Computed values

r²SCAN gives tetragonal YSc2Ga4 in I4/mmm a permittivity at 633 nm (ε1) of 2.1 and a permittivity at 633 nm (ε2) of 13.

r²SCAN predicts that orthorhombic Na3Eu2(BO3)3 in Amm2 has a net magnetic moment of 0.0 μB/atom.

r²SCAN predicts that Y5Pd4Zn in P4/mmm has an interband ε2 (3 eV) of 5.6 and an interband ε2 (5 eV) of 9.9.

r²SCAN predicts that trigonal BaZn(SO4)2 in P-3 has a hole mass (in the ab plane) of 3.6 m_e and a hole mass (along c) of 2.6 m_e.

r²SCAN predicts that Hf3NiCu2Al3 in P-62m has a theoretical band gap with spin-orbit coupling of 0.00 eV.

r²SCAN predicts that monoclinic Bi3AuO6 in P2/m has a hole mass (at 4° from c) of 1.2 m_e, a hole mass (along b) of 2.9 m_e and a hole mass (at 4° from the normal to the bc plane) of 3.0 m_e.

r²SCAN+U+rVV10 predicts that monoclinic CsCu2MoBr8 in C2/m has a mean Bader charge (Cs) of 0.87 e, a mean Bader charge (Cu) of 0.79 e, a mean Bader charge (Mo) of 1.56 e and a mean Bader charge (Br) of -0.50 e.

HSE predicts that monoclinic Li2Mg3TiO6 in C2/m has a theoretical band gap of 4.8 eV.

r²SCAN gives tetragonal MnPd12Sn3 in P4/mmm a net magnetic moment of 0.3 μB/atom.

GW (G₀W₀@r²SCAN) gives monoclinic BaSr3Zr4O12 in Pm a quasiparticle weight at valence top of 0.76, a quasiparticle weight at conduction bottom of 0.82 and a theoretical band gap with spin-orbit coupling of 5.70 eV.

r²SCAN gives tetragonal Zr2Ti5Co2Rh in P4/mbm an electrons per atom (filled shells, Rh 4d) of 8.3 and a band centre from the Fermi level (filled shells, Rh 4d) of -3.43 eV.

r²SCAN gives CaYIn6 in P4/mmm a field gradient Vzz (Ca) of 0.33 ×10²¹ V/m², a field gradient's asymmetry (Ca) of 0.00, a quadrupole coupling size (Ca) of 0.330 MHz, a highest NQR line (Ca) of 0.071 MHz, a field gradient Vzz (Y) of -0.90 ×10²¹ V/m² and a field gradient's asymmetry (Y) of 0.00.

r²SCAN predicts that monoclinic Na3LiPb2O6 in C2/m has a formation energy of -1.5 eV/atom.

r²SCAN gives orthorhombic PdSi2P3 in Imm2 a mean Bader basin volume (Pd) of 20.2 Å³, a mean Bader basin volume (Si) of 8.9 Å³ and a mean Bader basin volume (P) of 24.0 Å³.

HSE gives orthorhombic Tl2SrUF8 in Pmmm a theoretical least direct gap of 3.53 eV.

r²SCAN predicts that tetragonal FeRhSi in P4/nmm has an elastic constant (C11) of 261 GPa, an elastic constant (C12) of 226 GPa, an elastic constant (C13) of 141 GPa, an elastic constant (C33) of 375 GPa, an elastic constant (C44) of 94.6 GPa and an elastic constant (C66) of 154 GPa.